DFT results

[DFT (LDA)] Ir3CoTi4Sb4 [P-43m, cubic]: calculated band gap Eg = 0.87 eV
[DFT-r2SCAN] LuYSi2O7 [C2/m, monoclinic]: hole effective mass mh* harmonically averaged over directions = 2.630 m_0, ΔE relative to the C2 configuration = 0.223 meV/atom
[DFT-PBEsol] Hf3TiO8 [Immm], +1.5% uniaxial strain along [100]: longest Ti–neighbour distance in the first coordination sphere = 2.002 Å, avg. transverse strain εT = -0.484 %
[PET-MAD-S 1.6 (machine-learned potential)] Zr3TiPt4Si4 [Pm]: atomic volume = 16.0 Å³ per atom